Bi1 Zr5 in #65 was studied in r2SCAN meta-GGA, where its magnetization equals 0.031 T and its spin polarization at EF equals 7 %.